formula  symmetry  case  functional  remark  result  measured
orthorhombic SiGe  Fmmm, #69  pressurized to 3 GPa  BEEF-vdW  doubtful: the gap is so narrow that the bands may be crossed or inverted  calculated band gap 0.10 eV  Si0.5Ge0.5 (alloy, amorphous): optical gap = 1.43 eV (film, hydrogenated a-Si,Ge:H, about 50 at.% Ge, magnetron sputtered, Tauc plot)
monoclinic Ca4Sn2SeS7  Pm, #6  -  HSE06  -  calculated smallest direct gap 1.737 eV  -
triclinic TaNbW2BC  P1, #1  -  r2SCAN  -  density 13.71 g/cm³; mean distance to the nearest neighbour 2.156 Å; lattice constant a 5.746 Å; lattice constant b 5.748 Å; lattice constant c 6.193 Å; mean distance from C to its 6 nearest neighbours 2.167 Å  -
trigonal PbCdSnS3  P3m1, #156  -  PBEsol  -  volume 23.0 Å³/atom  -